Crystal & Space group & Theory & Formation enthalpy [eV atom⁻¹] \\
\hline
orthorhombic Ca$_{6}$Pd$_{5}$ & Immm & r2SCAN meta-GGA & -0.62 \\
Zn16Se15Br & Cm & r²SCANh & -0.83 \\
trigonal SrZrTeO$_{6}$ & P312 & r2SCAN meta-GGA & -2.53 \\
AuAl31O48 & R3 & r2SCAN meta-GGA & -3.17 \\
GeAs4Se4 & P-3m1 & r²SCAN+rVV10 & -0.08 \\
monoclinic Na$_{2}$Th$_{3}$Te$_{6}$ & C2/m & r²SCAN+rVV10 & -1.31 \\
tetragonal Sc$_{3}$C$_{4}$ & P4/mnc & revTPSS & -0.54 \\
monoclinic Sc$_{5}$HfN$_{4}$ & C2/m & DFT (PBEsol) & -1.68 \\
tetragonal BaLa$_{2}$MnO$_{5}$ & P4/mbm & r2SCAN meta-GGA & -3.02 \\
HoNi5Si2 & Immm & r2SCAN meta-GGA & -0.60 \\
monoclinic SrAlSiN$_{3}$ & Cc & r²SCAN+rVV10 & -1.53 \\
cubic LiBeP & F$\bar{4}$3m & HSE06 hybrid DFT & -0.58 \\